Computed values

r²SCAN predicts that the Co2YB2C (110) surface [No. 139] has a work function of 3.5 eV.